We ran r2SCAN+rVV10 on the reaction SiCl3* + H* → SiCl2* + HCl(g) (elimination from an adsorbed fragment; the group's Cl leaves with the other site's H, and its Si atom bonds to that site) at the two atoms of one dimer (Ge-SiCl3 and Ge-H) on H-terminated Ge(001)-(2×1) except at the reaction site (in-plane supercell area 2.56 nm²) and found that its length of the new Si-Ge bond in the product is 2.35 Å.